First-principles data

Mg$_5$Rh$_4$Ga$_2$ [P$\bar{1}$, no. 2] by HISS → calculated band gap 0.00 eV
Fe$_2$NiAs [I4/mmm, no. 139], (100) facet, 7.0 Å thick film by DFT-LDA → calculated band gap 0.00 eV
zinc(II) oxide [Pnma, no. 62], (001) facet, 13.0 Å thick film by HSEsol → calculated band gap 2.44 eV; vs measured: bulk ZnO (hexagonal): band gap 3.3 eV (298 K, direct, approximate)
Fe$_2$Pd$_3$Au [P4/mmm, no. 123], (110) facet, 3.9 Å thick film by DFT-LDA → calculated band gap 0.00 eV
MoZnInF6 [P312], (11-20) surface, 5.5 Å film by r2SCAN meta-GGA → calculated band gap 1.89 eV
La$_5$YAg$_4$ [P4/mmm, no. 123], (101) facet, 11.0 Å thick film by HSE06 hybrid DFT → calculated band gap 0.00 eV
HgGaTeI [P3m1, no. 156], nanosheet, number of layers: 3 by HSE06+D3 → calculated band gap 1.15 eV
Co4CuAl5 [P4/mmm] by HSE06 hybrid DFT → calculated band gap 0.00 eV
Ca2Mg4Zn [R-3m] by HSEsol → calculated band gap 0.00 eV
alpha-tungsten(VI) oxide [P4/ncc, no. 130], (101) facet, 11.0 Å thick film by DFT-LDA → calculated band gap 0.00 eV; vs measured: bulk WO3 (P21/c): band gap 2.6 eV
FeCoAl2 [Fm-3m], (110) surface, 6.0 Å film by PBEsol+DMFT → calculated band gap 0.00 eV
AlSiP$_3$ [Pnma, no. 62], (001) facet, 12.1 Å thick film by DFT (PBEsol) → calculated band gap 0.42 eV
Ra$_2$TeF$_2$ [I4/mmm, no. 139], (100) facet, 4.4 Å thick film by HSE06 hybrid DFT → calculated band gap 2.30 eV
SrYPt$_2$P$_2$ [P$\bar{3}$m1, no. 164], (11$\bar{2}$0) facet, 8.2 Å thick film by HSE06 hybrid DFT → calculated band gap 0.00 eV
YIrPtSi$_2$ [P4/nmm, no. 129], (100) facet, 4.1 Å thick film by optB88-vdW → calculated band gap 0.00 eV
KNa$_2$P [Pmmn, no. 59] by r2SCAN+rVV10 → calculated band gap 0.73 eV
MgAgInTe$_3$ [P1, no. 1] by r2SCAN meta-GGA → calculated band gap 0.77 eV
TiRe$_2$S$_3$Se$_3$ [Cm, no. 8] by HSE06+D3(BJ) → calculated band gap 0.62 eV
CrMnAl$_2$, (110)-oriented film, ~10 Å thick, outermost Al replaced by Cd by HSE06 hybrid DFT → calculated band gap 0.00 eV
SrAgAl$_6$ [P4/mmm, no. 123] by WC → calculated band gap 0.00 eV
TiCoNi2Si2 [P21/m], (001) surface, 13.9 Å film by DFT-LDA → calculated band gap 0.00 eV
Al$_2$Se$_5$ [C2/m, no. 12], nanosheet, number of layers: 1 by HSE06+D3 → calculated band gap 2.38 eV
TlSe-type InGaTe2 [I4/mcm], (100) surface, 4.1 Å film by HISS → calculated band gap 1.04 eV
Pd5Sn [C2/m], (100) surface, 4.1 Å film by HSEsol → calculated band gap 0.00 eV
ordered In$_{0.25}$Al$_{0.75}$Sb [Cm, no. 8], (010) facet, 11.1 Å thick film by HSE06 hybrid DFT → calculated band gap 1.12 eV
FrLuSe$_2$ [R$\bar{3}$m, no. 166], (11$\bar{2}$0) facet, 6.2 Å thick film by mBEEF → calculated band gap 1.84 eV
LuAgTe$_2$ [P$\bar{4}$2$_1$m, no. 113], (100) facet, 13.7 Å thick film by HSE06 hybrid DFT → calculated band gap 1.56 eV
AuAg$_3$In$_8$ [Pm$\bar{3}$m, no. 221], (111) facet, 7.6 Å thick film by HSE06 hybrid DFT → calculated band gap 0.00 eV
diyttrium carbide electride [R$\bar{3}$m, no. 166], (10$\bar{1}$1) facet, 15.2 Å thick film by optB86b-vdW → calculated band gap 0.00 eV; vs measured: bulk Y2C (R-3m): band gap 0 eV (metallic, no gap)
tetragonal NdNi2Sb2 [P4/nmm] by r2SCAN meta-GGA → calculated band gap 0.00 eV
HfSb$_3$ [Cmcm, no. 63] by SCAN → calculated band gap 0.00 eV
In$_4$SnTe$_5$ [I4/mmm, no. 139] by mBEEF → calculated band gap 0.00 eV